Simulation summary

KLaTe2 (space group R-3m) | GW (G0W0 from PBEsol) | theoretical minimum vertical band gap: 3.147 eV
sinoite (disilicon dinitride oxide), +2% uniaxial strain along [010] | DFT (PBEsol) | theoretical energy band gap: 4.88 eV
fluorite-type SrCl2 (space group Fm-3m), at 1.5 GPa | PET-OMAD-S (machine-learned potential) | bulk modulus B0: 45 GPa [experimental value: SrCl2 (fluorite, Fm-3m) at ambient pressure: bulk modulus 33.5 GPa (300 K, adiabatic, from single-crystal constants, pulse ultrasonic elastic constants)]
PtS (space group P42/mmc), -3% biaxial strain in the (001) plane | DFT (PBE) | energy difference ΔE with respect to the unstrained lattice: 16.91 meV atom⁻¹ | half-trace of the in-plane stress tensor (compression negative): -4.684 GPa
dibarium nitride (space group R-3m) | revPBE | DOS near EF (about ±0.2 eV): 0.592 states/eV per atom | average vF: 2.858 10⁵ m/s
InGaN2 (space group R3m), +1.2% uniaxial strain along [0001] | GFN1-xTB (tight binding) | atomic volume: 15.0 A^3/atom
Na8S3O (space group Pm-3m) | DFT (PBEsol) (remark: doubtful) | orientationally averaged effective hole mass (harmonic average): 1.059 m0
AgSn3 (space group P-6m2) | DFT (PBEsol) | E_form: 0.02 eV per atom